- PbS in P21/m: DFT (r2SCAN) density 3.51 g/cc, energy above the lowest-energy combination of other phases 127 meV/atom, cohesive energy (E_coh) 3.42 eV per atom [experiment: PbS (Fm-3m): cohesive energy 570 kJ/mol, or 2.95 eV per atom (heats of formation); PbS (cubic, Fm-3m): density 7500 kg/m³ (299 K)]
- VCa3NaN4 in P-1: DFT (PBE) density 3.01 g/cc, energy above the lowest-energy combination of other phases 0 meV/atom, cohesive energy (E_coh) 4.67 eV per atom